{"compound": "clean Ru(0001)", "system": "reaction Hf(NEtMe)4 → C12H31HfN4* + H* (by C-H scission; Hf(NEtMe)4 = tetrakis(ethylmethylamido)hafnium) at a full inhibitor layer of butylphosphonic acid (bound by BuPO3H2 → PC4H10O3* + ½ H2; 5.7 per nm²), 1.57 nm² cell", "method": "rev-vdW-DF2//r2SCAN+rVV10", "remark": "not checked against measurements; a structure isn't fully relaxed; a surface atom is drawn up, over an unknown barrier; from a constrained structure, not a true saddle; its electronic state is in doubt; the inhibitors move aside, over an unknown barrier; the reference layer relaxed to a lower form", "ΔETS (vs. separated reactants) [eV]": 8.48, "ΔE‡ (from the adsorbed state) [eV]": 9.07, "change in transition-state energy on inhibition, inhibited minus uninhibited, most favourable site on each surface [eV]": 11.19}
{"compound": "amorphous Al2O3 with 7.2 OH per nm²", "system": "reaction [C2H3O2]* + MoF6 → F* + [C2H3O2]MoF5* at a full inhibitor layer of acetic acid (bound by AcOH + OH* → C2H3O2* + H2O; 5.4 per nm²), 1.11 nm² cell", "method": "HSE06-D3(BJ)//r2SCAN+rVV10", "remark": "not checked against measurements; from a constrained structure, not a true saddle; one patch of a glass that a learned potential made; the constraint may raise the top; the reference layer relaxed to a lower form; the slab has a lower form", "ΔETS (vs. separated reactants) [eV]": 2.21, "ΔE‡ (from the adsorbed state) [eV]": 2.59}
{"compound": "amorphous Si3N4 with 4.3 NH2 and 4.3 NH per nm²", "system": "reaction [C2H3O2]* + Hf(MeCp)2Me2 → Me* + [C2H3O2]Hf(MeCp)2Me (Hf(MeCp)2Me2 = dimethylbis(methylcyclopentadienyl)hafnium) at a full inhibitor layer of acetic acid (bound by AcOH + NH2* → C2H3O2* + NH3; 4.3 per nm²), 1.16 nm² cell", "method": "rev-vdW-DF2//r2SCAN+rVV10", "remark": "not checked against measurements; an unconfirmed saddle; its edge-sharing tetrahedra may be unusually reactive; one patch of a glass that a learned potential made; the slab has a lower form", "ΔETS (vs. separated reactants) [eV]": 1.64, "ΔE‡ (from the adsorbed state) [eV]": 2.48}
{"compound": "bare TiN(100)", "system": "reaction Ru(EtCp)(dmpd) → Ru(EtCp)* + dmpd* (Ru(EtCp)(dmpd) = (2,4-dimethylpentadienyl)(ethylcyclopentadienyl)ruthenium) at a full inhibitor layer of butylphosphonic acid (bound by BuPO3H2 → PC4H10O3* + ½ H2; 5.6 per nm²), 1.78 nm² cell", "method": "r2SCAN+rVV10", "remark": "not checked against measurements; a structure isn't fully relaxed; a surface atom is drawn up, over an unknown barrier; from a constrained structure, not a true saddle; its electronic state is in doubt", "ΔETS (vs. separated reactants) [eV]": 10.53, "ΔE‡ (from the adsorbed state) [eV]": 11.00, "change in transition-state energy on inhibition, inhibited minus uninhibited, most favourable site on each surface [eV]": 10.45}